At the r²SCAN+rVV10 level, the band of the antisymmetric Al-O stretch of O bonded to three Al and Mo (mixed with the Al-F stretch of F bonded to Al and Mo; the lower in wavenumber of 2 such; one mode per cell) at the reacting site after the step MoF6 → MoF5* + F* on bare α-Al2O3(0001) (1.4 nm² cell) (remark: the product may have lower forms; less sure, as it couples to atoms that were held) shows a weight of the assigned motion in the band of 66 %.

At the PBEsol at r²SCAN's lattice level, interstitial H in cubic BAs in F-43m (charge +1, Cs symmetry, local vibrational mode: the highest of 3, an asymmetric B-H-As stretch) (remark: rough, as the stretch pulls hard on its neighbours) shows a harmonic frequency calculated in the 64-atom host supercell with one k-point of 2176 1/cm.

According to r²SCAN on HSE06 geometries, a Mn–Ge defect pair (Mn_{Ga}–Ge_{Ga}) in gallium nitride (charge 0, spin 5/2, about C1 symmetry, nucleus: Ga with 4 N at 1.91 to 1.96 Å, 3.17 Å from the atom with the most spin) has a ⁶⁹Ga quadrupole coupling constant of -11.0 MHz and a spin density integrated over the atom's Voronoi cell of 0.011 electrons.

According to r²SCAN, a Ga atom (bonded to 5 O; 2.53 Å from the defect) at an O vacancy (charge +2; the missing O was bonded to 1 In and 2 Ga; nearest metals Ga at 2.5 Å, In at 2.7 Å, In at 3.4 Å, Ga at 3.6 Å and Ga at 3.7 Å) in indium gallium oxide (amorphous, 1 In per 5 Ga) (remark: such values missed their lab check; a learned potential made the glass; includes a lasting rearrangement of the glass) has a ⁷¹Ga quadrupole coupling constant (C_Q) of 34.4 MHz and a quadrupole asymmetry parameter η of 0.22.

According to r²SCAN, a Hf–Al defect pair (Hf_{Y}–Al_{Y}) in cubic yttrium oxide in Ia3̄ (charge -1, C1 symmetry, atom: the defect's Al, with 2 O as neighbours) has an Einstein wavenumber ν̃_E in the stiffest direction with the remaining atoms held fixed of 487 1/cm, an Einstein wavenumber along the intermediate principal axis (all other atoms fixed) of 369 1/cm and a lowest vibrational wavenumber from the single-atom partial Hessian (all other atoms frozen) of 232 1/cm.

At the rev-vdW-DF2 level, the band of the bend of NH bonded to Mo and Si (the lower in wavenumber of 2 such; one mode per cell) at the reacting site after the step N-H* + MoO2Cl2 → N-MoO2Cl* + HCl on NH₂/H-terminated Si(100)-(2×1) (one of each per dimer, all NH₂ on the same side of the dimer row) (1.2 nm² cell) (remark: not checked against measurements; the product may have lower forms) shows an IR band intensity per simulation cell (electric field along the surface normal) of 2.5 km/mol.

At the r²SCAN level, substitutional Ag on the Zr site in monoclinic zirconia in P2₁/c (net spin 0 μB at charge +1 and 1 μB at charge 0) (remark: the same atoms are lower as another defect; the spin is unsure; one charge is never the lowest (negative U); the carrier changes its orbital on the way; one vibration describes it poorly; from an extrapolated curve; such barriers missed their lab check, and real ones can be far lower) shows a ΔEb for electron capture, q = +1 (classical, from potential energy curves along the configuration coordinate) of 0.11 eV and an electron capture barrier from Marcus theory (initial charge state +1) of 0.14 eV.

At the PBEsol on r²SCAN+rVV10 geometries level, perovskite BaZrO₃ with Ba partly replaced by 1 La and 1 K in 8 formula units (lowest arrangement found, stress-free, space group P-4m2, pseudocubic axes a ≤ b ≤ c) (remark: not checked against measurements) shows a mean La Born charge Z* parallel to a of 4.10 e, an average Born dynamical charge of La along b of 4.10 e, an average Born effective charge of La along the c axis of 4.24 e, a mean Zr Born charge Z* parallel to a of 6.08 e, an average Born dynamical charge of Zr along b of 6.08 e and an average Born effective charge of Zr along the c axis of 5.98 e.

According to r²SCAN+rVV10 with HSE06 band edges, interstitial Mo in ZnMgSe₂ in P4̄m2 (an ordered alloy) (remark: a lower state may be missing; less sure for a partly filled d or f shell; the host's gap may be too narrow) has a (2+/+) charge transition level above the VBM of 1.54 eV, a (2+/+) charge transition level below the CBM of 1.40 eV, a (+/0) charge transition level above the VBM of 2.47 eV, a (+/0) charge transition level below the CBM of 0.47 eV, a (0/-) charge transition level above the VBM of 2.74 eV and a (0/-) charge transition level below the CBM of 0.20 eV.

At the RPBE level, C diffusion along the coincidence interface of Rh(111) with bcc Ta(110) (matched at 6:5 surface cells, rotated by 19.5°, Ta strained by -0.4% and -2.4%) (remark: the same calculation in r2SCAN missed its lab check; an idealized interface; the defect probably lies lower away from the interface) shows an Em of interstitial C along [1̄01] of 0.85 eV and an Em of interstitial C along [12̄1] of 0.85 eV.

At the optB86b-vdW on r²SCAN geometries level, Cr migration by the vacancy mechanism in NiAl in Pm-3m (on Al's site, paired with a vacancy of Al) (remark: not checked against measurements; in the lowest pair an atom of Ni has filled the Al vacancy and left its own site empty) shows a solute–vacancy binding energy (positive = attractive) of 0.03 eV.

According to harmonic transition-state theory on r²SCAN+rVV10//rev-vdW-DF2, the elementary step Al(N(CH₃)₂)2Cl(ads) → Al(N(CH₃)₂)2(ads) + Cl(ads) on η2-CuAl(001) with Al/Cu termination, axes ordered b < c < a (remark: the same calculation in rev-vdW-DF2 missed its lab check on barriers) has a log10 of the forward rate coefficient in s⁻¹ at 200 °C of 3.1, a log10 of the forward rate coefficient in s⁻¹ at 300 °C of 4.8, a log10 of the forward rate coefficient in s⁻¹ at 400 °C of 6.1, a log10 of the reverse rate coefficient in s⁻¹ per surface site at 300 °C, for unit coverages of the reacting species of 5.3 and a log10 of the reactive sticking probability at 300 °C of 0.0.

According to r²SCAN, a Zn atom (neighbours O at 1.94, 1.95, 1.99 and 2.04 Å; nearest metal Zn at 2.76 Å; 2.49 Å from the defect) at interstitial H (charge +1; as a hydroxyl; nearest metals Zn at 2.2 Å, Zn at 2.4 Å, Zn at 2.5 Å, Zn at 2.6 Å and Zn at 3.0 Å) in indium zinc oxide (amorphous, 1 In per 5 Zn) (remark: such values missed their lab check; a learned potential made the glass; includes a lasting rearrangement of the glass) has a ⁶⁷Zn quadrupole coupling C_Q (eQV_zz/h) of 21.6 MHz and a quadrupole asymmetry parameter η of 0.61.

At the rev-vdW-DF2 level, an ordered monolayer of the thiol C8H18S (R-SH → RS* + ½ H2, R = octyl) on bare Nb(110) (5.21 molecules per nm², 2 per cell) (remark: not checked against measurements) shows a monolayer formation energy per molecule from the uncoated substrate and the vapor (negative values favorable) of -3.14 eV, a reaction energy per unit area relative to the uncoated surface and gas-phase molecules (negative = favorable) of -16.3 eV/nm² and a φ (uncoated substrate) of 4.70 eV.

At the r²SCAN+rVV10 level, the band of the symmetric C-H stretch of CH3 bonded to C (the higher in wavenumber of 2 such; one mode per cell) at the reacting site after the step ZnEt2 → ZnEt* + Et* on uncovered (111) face of rhodium (1.0 nm² cell) (remark: the product may have lower forms) shows a mean length of the bonds involved in the stretch of 1.097 Å, a bond-parallel Cartesian force constant k∥ between the two bonded atoms of 28.7 eV/Å² and a weight of the assigned motion in the band of 79 %.

At the level of a mean-field microkinetic model on rev-vdW-DF2 (worse than guessing on published processes), thermal ALD of Mo5Si3 on Si-terminated Mo5Si3(110) from MoI4, then SiH3N(CH3)2 (doses: 10 Pa for 2 s then 100 Pa for 10 s, with 5 s purges) (remark: this model missed its lab check; growth from the precursor alone may be false; some by-products' volatility is assumed; by-products leave only because the model's crowding weakens their binding; unlimited, CVD-like growth from an endless supply of gas, off the film's composition, with solid C favoured; the outcome rests on a by-product's vapour pressure, which is very unsure) shows a net Mo atom uptake per ALD cycle at 400 °C of 0.23 atoms/nm² and a net Si atom uptake per ALD cycle at 400 °C of 0.45 atoms/nm².

According to PBEsol on r²SCAN geometries, Be on Al's site in RuAl in Pm-3m (rich limits set by the pure elements or spontaneous vacancies, ignoring other compounds) (remark: not checked against measurements) has a solution energy of Be under Ru-rich conditions, relative to bulk Be of 0.12 eV and a solution energy of Be under Al-rich conditions, relative to bulk Be of 1.37 eV.

According to ωB97M-V/SMD//B3LYP-D4, aqueous-phase silicon–oxygen bond scission by H₃PO₄ in silicon oxynitride modeled as the Si(OH)₃-OSi(NH₂)₃ cluster (3 further explicit waters, etchant at 1 mol/L, associative path) (remark: this method missed its lab check; the change with temperature is unreliable) has an effective activation Gibbs energy at 80 °C (maximum rise above the lowest preceding minimum, reactants included) of 67.4 kJ/mol, a log10 of the reaction rate per bond in 1/s from the Eyring equation at 80 °C with 1 M etchant of 2.9, an effective activation Gibbs energy at 160 °C (maximum rise above the lowest preceding minimum, reactants included) of 74.4 kJ/mol and a log10 of the reaction rate per bond in 1/s from the Eyring equation at 160 °C with 1 M etchant of 4.0.

According to rev-vdW-DF2, the sublimation 1/2 Hf2(C8H14NO2)2(OiPr)6(s) → HfC17H35NO5(g) (C8H14NO2 has SMILES COCCN=C(C)C=C(C)[O-]) (molecular crystal, space group P-1, 1 formula unit per primitive cell, hypothetical packing copied from the Zr analogue) (remark: this method missed its lab check on differences between like compounds; this functional's sublimation energies depend on the pseudopotentials) has a sublimation energy at 0 K without ZPE of 173.1 kJ/mol and a subl. enthalpy (298 K) of 167.5 kJ/mol.

According to r²SCAN, Ta occupying a Si site at the coincidence-site-lattice Σ5 (310)[001] symmetric tilt boundary in fluorite CoSi₂ (one solute atom per 0.89 nm²) (remark: not checked against measurements; the solute relaxes over 1 Å off that site) has a segregation energy at the most stable site, relative to a substitutional site in bulk CoSi₂ (negative = favorable segregation) of -1.31 eV.

According to HSE06 ΔSCF on r²SCAN+rVV10 geometries, a Cl atom (bonded to Cl) of intact adsorbed Cl2 on clean (110) surface of GaAs (coverage 0.74 per nm²) (remark: not checked against measurements; at best metastable, as a reacted form is lower; less sure, as electrons probably drifted into a level that the hole pulls down) has a Cl 2p3/2 binding energy minus that of Cl bonded to Cl in gaseous Cl₂ of -6.35 eV.

According to r²SCAN, an O atom (of a hydroxyl; neighbours In at 2.11 Å (which has 5 O), In at 2.12 Å (6 O); H at 0.973 Å; 0.97 Å from the defect) at interstitial H (charge +1; as a hydroxyl; nearest metals In at 2.7 Å, In at 2.7 Å, In at 2.8 Å, Ga at 3.0 Å and Ga at 3.4 Å) in indium gallium oxide (amorphous, 1 In per 1 Ga) (remark: not checked against measurements; a learned potential made the glass; without the cell's charged background, about 0.2 eV higher per unit of positive charge; with the core hole its sign may differ) has an initial-state contribution to the O 1s binding energy shift from the average over O atoms in the defect-free film of 0.47 eV and an initial-state O 1s core-level shift (CLS) from the same atom's binding energy in the pristine structure of 1.23 eV.

According to r²SCAN, an added Re atom in Ni2Si in Pnma (having taken the site of one Ni, which it pushed off) has a Bader charge on Re of -0.26 e, a local magnetic moment on Re of 0 μB, a trace of the relaxation volume tensor of 22.9 Å^3, a shortest Re-Si interatomic distance of 2.41 Å and a shortest Re-Ni interatomic distance of 2.64 Å.

According to r²SCAN, an O atom (bonded to 2 Ga and 1 Zn; 2.97 Å from the defect) at an O vacancy with one H 2.8 Å away (charge -1; as H on metal; the missing O was bonded to 3 Ga; the metals nearest to the vacant site are Ga at 1.5 Å, Ga at 1.6 Å, Ga at 2.3 Å, Ga at 2.9 Å and Ga at 3.1 Å) in gallium zinc oxide (amorphous, 5 Ga per 1 Zn) (remark: not checked against measurements; a learned potential made the glass; metals trap two of the electrons; without the cell's charged background, about 0.2 eV higher per unit of positive charge; with the core hole its sign may differ) has an initial-state contribution to the O 1s binding energy shift from the average over O atoms in the defect-free film of -0.25 eV and an initial-state O 1s core-level shift (CLS) from the same atom's binding energy in the pristine structure of -0.19 eV.